Calculated properties

Formula, Space group, Case, Theory, Result
CaMnOSe, "Pca2_1, #29", -, r²SCAN, magnitude of CQ(Mn) 59.2 MHz; highest nuclear quadrupole resonance frequency of manganese 17.5 MHz; Vzz at the O nucleus -2.45 ×10²¹ V/m²; EFG asymmetry (O) 0.54; magnitude of CQ(O) 1.52 MHz; highest nuclear quadrupole resonance frequency of oxygen 0.433 MHz
Mg2RuAl3, P63/mmc, -, r²SCAN, resistivity–mean free path product along the worst axis 17.8 ×10⁻¹⁶ Ω m²
C16H12Br2F2S2, P-1, -, HSE06, calculated Eg 4.0 eV
Sr3Lu4O9, "R32, #155", -, r²SCAN, average Bader volume of Sr 18.0 Å3; average Bader volume of Lu 12.2 Å3; average Bader volume of O 15.8 Å3
NiNb2O6, "P4_2/mnm, #136", -, r2SCAN+U shifted to the HSE06 gap, refractive index for 589 nm light polarised normal to the c axis 2.42; index of refraction for c-polarized light (589 nm) 2.51
PrAsSe, "P4/nmm, #129", -, r²SCAN, imaginary dielectric function ε2 (interband only) at 3 eV 3.7; imaginary dielectric function ε2 (interband only) at 5 eV 12
Zr2Pt3CuSi4, "P-4m2, #115", -, r²SCAN, Zr 4d PDOS at EF (states/eV/Zr atom) 0.75; Pt 5d PDOS at EF (states/eV/Pt atom) 0.14; Cu 3d PDOS at EF (states/eV/Cu atom) 0.13; Si 3p PDOS at EF (states/eV/Si atom) 0.12
LaTa2N4, "Cmcm, #63", -, r²SCAN, position of the reflectivity dip 510 nm; reflectance at the dip minimum 28 %
Sc2RuZnC, "P4/mmm, #123", ruthenium-99 Mössbauer spectra, r²SCAN, Ru isomer shift δ (vs. Ru metal) -0.01 mm/s; nuclear quadrupole coupling constant of ruthenium -1.84 mm/s; Vzz at the Ru nucleus -23.8 ×10²¹ V/m²; EFG asymmetry (Ru) 0.00
AlAm3O6, "Cmc2_1, #36", -, r²SCAN, convex hull distance ΔE_hull 20 meV per atom; energy of cohesion 5.99 eV/atom; mass density 9.87 g/cm^3; ΔEf with SOC -3.284 eV/atom
NdNiGe2, Cmcm, -, r²SCAN, 4p orbital population per Ge atom (occupied states) 2.9; centre of gravity of the occupied Ge 4p states with respect to the Fermi energy -3.31 eV
CeGdH2Br4, "P-6m2, #187", -, r2SCAN+rVV10, hole effective density of states (Nv) at room temperature 8.4e+20 cm^-3; ΔE to next VB (same spin) 2.14 eV; separation of the valence-band edges of the two spin channels 1.82 eV
Li2CrTiO4, "Pnma, #62", -, HSE06, calculated direct gap Eg^dir 1.87 eV
LaRh2B2, "I4/mmm, #139", -, r²SCAN, average La Bader charge 1.63 e; average Rh Bader charge -0.51 e; average B Bader charge -0.30 e
SrAu2Br8, "I422, #97", -, r2SCAN+rVV10, calculated direct gap Eg^dir 0.98 eV; calculated Eg (with SOC) 0.78 eV
AgMgPt2O6, "Cmmm, #65", -, r²SCAN, hole effective mass along the b axis 1.9 m_0; hole effective mass along [100] 4.3 m_0; hole effective mass along c 8.5 m_0